- Sc2Ir5GaB2 in P4/mbm: DFT-r2SCAN nearest neighbours (Ir–B) 2.19 Å, nearest neighbours (Ir–Ga) 2.62 Å, nearest neighbours (Sc–B) 2.64 Å
- BrCa₆H₂N₃ in No. 164: DFT-r2SCAN nearest neighbours (Ca–N) 2.42 Å, nearest neighbours (Ca–H) 2.66 Å, nearest neighbours (Ca–Br) 3.06 Å